Calculated properties

Ba3Fe2O6 (I4/mmm) by r2SCAN+U → root-mean-square displacement of Ba along one axis at 298 K 0.078 angstrom, root-mean-square displacement of Fe along one axis at 298 K 0.070 angstrom, root-mean-square displacement of O along one axis at 298 K 0.089 angstrom
Sm₂C₃N₆ (C2/m) by r2SCAN → root-mean-square displacement of Sm along one axis at 298 K 0.073 angstrom, root-mean-square displacement of C along one axis at 298 K 0.086 angstrom, root-mean-square displacement of N along one axis at 298 K 0.098 angstrom